First-principles data

Q: What does r2SCAN ΔSCF on HSE06 geometries give for an As atom (bonded to 3 Ga at 2.37 to 2.46 Å and 1 Mg at 2.50 Å; bonded to the added Mg; 2.2 Å into the GaAs from the interface) at a Ga dangling bond (backed by two As and one O) with Mg in place of the Ga (charge 0; at the interface) in a stack of Al<sub>2</sub>O<sub>3</sub> on gallium-terminated (001) GaAs (remark: atoms' shifts narrowly missed their lab check; one small model of the interface; includes a wider rearrangement of the stack; atoms move off their sites; the defect has rebonded away from its first site)?
A: The ΔBE(As 3d) vs. the interior average of defect-free GaAs is -0.68 eV.

Q: What does r2SCAN ΔSCF give for an As<sub>Ge</sub>-Va<sub>O</sub> pair in tetragonal germanium dioxide (charge -1, atom: As with 5 O at 1.94 to 2.01 Å, part of the defect) (remark: such values missed their lab check)?
A: The As 3d core-level binding energy shift relative to substitutional As on the Ge site in charge state +1 is -2.63 eV, the initial-state As 3d binding-energy shift with respect to the As_Ge defect with charge +1 is -2.91 eV and the final-state component of the As 3d CLS (vs. As_Ge with q = +1) is 0.28 eV.

Task: estimate the r2SCAN ΔSCF result for an As<sub>Ga</sub>-Zn<sub>Ga</sub> pair in zinc-blende gallium arsenide (charge -1, atom: As with 3 Ga at 2.42 to 2.43 Å and 1 Zn at 2.43 Å, 2.4 Å from the defect) (remark: such values missed their lab check; one k-point can split like atoms by about 0.3 eV).
Answer: change in arsenic 3d binding energy from its perfect-crystal value -0.48 eV, As 3d initial-state CLS vs. defect-free bulk -0.51 eV and ΔE<sub>B</sub>(As 3d) due to final-state effects (vs. the pristine host) 0.03 eV

Q: What does HSE06 ΔSCF give for an As atom (bonded to 1 Si at 2.42 Å, 1 Ga at 2.49 Å and 1 In at 2.67 Å; bonded to the added Si; 0.6 Å into the In0.5Ga0.5As from the interface) at a Ga dangling bond (backed by three As) with Si in place of the Ga (charge +1; spin moment 1 μB; 1.0 Å into the In0.5Ga0.5As from the interface) in a stack of Al<sub>2</sub>O<sub>3</sub> film on the In<sub>0.5</sub>Ga<sub>0.5</sub>As(110) substrate (remark: atoms' shifts narrowly missed their lab check; one small model of the interface; the alloy is an ordered stand-in; the mean of any spin-split line)?
A: The ΔBE(As 3d) vs. the interior average of defect-free In<sub>0.5</sub>Ga<sub>0.5</sub>As is 0.36 eV.